r2SCAN+rVV10 gives the etch step H2O2(g) → H2O (near the surface, with no covalent bond to it) + O (on a further Ge and its neighbour Ge), with the surface's Ge-Ge and Ge-Ge parted (the first reaction of H2O2 near the Ge-Ge back bond of (*Ge)(*Si)(*SiH)GeH) on H-covered Si0.5Ge0.5(100) surface (2×1, 1 H on each dimer atom) (near the site: one Ge that starts bonded to Si at 2.38, Ge at 2.44, Ge at 2.44 and Ge at 2.46 Å, 1.22 nm² cell) (remark: one random arrangement of the alloy) an out-of-plane dipole change per cell at the transition state (relative to the surface before reaction, positive outwards) of -0.14 e Å, a charge q on the reacting Ge at the TS geometry by Hirshfeld partitioning of 0.05 e and a Δμz per cell (surface with adsorbed products − initial surface, z pointing out of the surface) of -0.32 e Å.
harmonic transition-state theory on optB88-vdW//rev-vdW-DF2 predicts that the reaction Ti(N(CH3)2)3(Cp)* → Ti(CH3NCH2)(N(CH3)2)2(Cp)* + H* on Si-terminated C54-TiSi2(111) precovered with 8.8 Si per nm² (1.82 nm² surface supercell) (remark: the same calculation in rev-vdW-DF2 missed its lab check on clean surfaces' barriers; the barrier may be too high, as the path starts above the reactants' lowest state; the search may have missed a lower arrangement of the layer; may be too fast, as any rise to the separated fragments isn't counted) has a log10 of the rate constant of the forward reaction in s⁻¹ at 200 °C of 4.6, a log10 of the rate constant of the forward reaction in s⁻¹ at 300 °C of 6.2, a log10 of the rate constant of the forward reaction in s⁻¹ at 400 °C of 7.4 and a log10 of the probability of reaction per surface impingement from the gas at 300 °C of -1.3.